First-principles data

When In₄S₄Si in Cc is calculated with PET-OMat-S (machine-learned potential) (remark: doubtful: it relaxed to a cell whose proportions differ from the given one's by over 8%), the enthalpy of formation is -0.5 eV per atom. We ran rev-vdW-DF2 on Sn3Pt2Te10 in P-3m1 and found that its enthalpy of formation is -0.2 eV per atom. When Au₂BaH₂S₂Sr in P4mm is calculated with PBEsol, the enthalpy of formation is -0.7 eV per atom. We ran HSE06 on lead tin magnesium telluride (PbSnMgTe₃) in C2/c (C2 order with 71% unlike pairs) (remark: doubtful: a label or description may not fit the structure that was computed) and found that its enthalpy of formation is -0.5 eV per atom. When Co₅Ni₃Pt₂ intermetallic in Amm2 is calculated with PBEsol, the enthalpy of formation is 0.0 eV per atom. When vanadium gallium silicide (V₂GaSi) in P6₃/mmc is calculated with r2SCAN, the enthalpy of formation is 0.0 eV per atom. We ran HSE06 on Ga₂S₇Si₂ in C2/m (remark: doubtful: it includes the strain energy of another functional's geometry) and found that its enthalpy of formation is -0.4 eV per atom. When Pd₉CuSn₂ intermetallic in P4/mmm is calculated with PBEsol, the enthalpy of formation is -0.4 eV per atom. When Au₄In₃Sn₃ intermetallic in P2/c is calculated with r2SCAN, the enthalpy of formation is -0.1 eV per atom. We ran N12 on strontium cobalt palladium oxide (SrCoPdO₆) in P312 and found that its enthalpy of formation is -0.9 eV per atom. When C₄H₉NO₄Se in Pc is calculated with r2SCAN+D3(BJ), the enthalpy of formation is -0.6 eV per atom. We ran HSE06 on Rh2ZnNiBi8 in I4/mmm and found that its enthalpy of formation is -0.1 eV per atom.